Q: What does transition-state theory on ωB97M-V//PBE0-D3(BJ) give for the gas-phase reaction BiPh3 + H2O → BiPh2(OH) + C6H6 (remark: not checked against measurements; the barrier from the reactants' complex may be much higher)?
A: The log10 of the reaction frequency per molecule (s⁻¹) in 100 Pa of co-reactant at 200 °C is -13.0, the log10 of the reaction frequency per molecule (s⁻¹) in 100 Pa of co-reactant at 300 °C is -10.3 and the log10 of the reaction frequency per molecule (s⁻¹) in 100 Pa of co-reactant at 400 °C is -8.4.